First-principles data

## Ge₂SSe, neutral Se_Ge center (next to 1 S and 2 Se) in a sheet, 32-atom cell
GGA-PBEsol results
calculated ε(lowest unoccupied) − ε(highest occupied): 0.000 eV
calculated largest eigenvalue gap in the neighborhood of the Fermi level: 0.262 eV

## NiAs-type MgTe (#194), (101̄0) slab, 7.2 Å film
DFT-LDA results
surface energy σ: 0.56 J m-2

## AlBNP (P3m1), neutral B vacancy, 36-atom cell, from the pure elements
PBE+D3(BJ) results
formation energy: 3.37 eV

## SnGeSeTe (#6), free-standing 2D crystal, 1 layer
rev-vdW-DF2 results
effective mass of electrons: 1.38 m_e

## Si₃C₂Ge (#5), (100) slab, 15.2 Å film
GGA-PBE results
remark: doubtful: the gap is so narrow that the bands may be crossed or inverted
calculated electronic band gap: 0.02 eV

## AuTlSe₂ (#119), (100) slab, 5.5 Å film
r²SCAN results
calculated electronic band gap: 0.00 eV

## In₅SiGa₂Te₂Se₆ (#156), close pair
SevenNet-l3i5+D3(BJ) (machine-learned potential) results
pair interaction energy (negative = attractive): -0.084 eV

## Nb₂WMo₂ (#139), (101) slab, 9.4 Å film
GGA-PBE results
DOS within ~0.2 eV of E_F: 1.009 states/eV per atom